DFT results

1. twin boundary on (505̄1) in WC-type TaN: r2SCAN meta-GGA (remark: not checked against measurements) work of cleaving the perfect crystal on the boundary's planes 7.08 J/m²